Simulation summary

LaYSc2O6 (P-3m1) (+1% biaxial strain in the (10-10) plane) was studied in DFT-LDA, where its calculated minimum direct energy gap equals 3.046 eV.
Within PBE+D3(BJ), W2MoS3Se3 (Cm) (+1.5% biaxial strain in the (001) plane, other dimensions held) is found to have a calculated minimum direct energy gap of 1.376 eV.